Calculated properties

- InB₅N₄P₂ [#8]: rev-vdW-DF2 average In-site bond length (3 nearest neighbors) 2.051 angstrom